Simulation summary

Al(N(CH3)3) adsorbed on Rh(111) / rev-vdW-DF2 / minimum adsorbate–surface Al–Rh distance: 2.37 Å / Al–N bond length in the adsorbate: 2.01 Å / C–N bond length in the adsorbate: 1.49 Å
Al(CH3CH(CH2)CH3)2(CH2CHCH2) adsorbed on Al/Rh-terminated RhAl(110) / rev-vdW-DF2 (remark: a bond is so stretched that an adsorbate may be little more than its pieces) / minimum adsorbate–surface Al–Rh distance: 2.50 Å / d_min(Al_ads-Al_surf): 2.98 Å / minimum adsorbate–surface C–Rh distance: 2.21 Å / Al–C bond length in the adsorbate: 2.01 Å / maximum C-C bond length within the adsorbate: 1.54 Å